bare Co(0001), ordered monolayer of the carboxylic acid C7HF5O2 (R-COOH → RCOO* + ½ H2, R = pentafluorophenyl), 3.17 molecules per nm², 2 per cell
functional: optB88-vdW on rev-vdW-DF2 geometries
remark: not checked against measurements; uncertain by about 0.2 μB
adsorbate-induced shift in the spin moment of the FM slab: -0.1 μB per molecule

bare Ni(111), ordered monolayer of the phosphonic acid C12H27O3P (R-PO(OH)2 → RPO3* + H2, R = dodecyl), 4.81 molecules per nm², 1 per cell
functional: r2SCAN+rVV10 on rev-vdW-DF2 geometries
remark: not checked against measurements; uncertain by about 0.2 μB
adsorbate-induced shift in the spin moment of the FM slab: 0.1 μB per molecule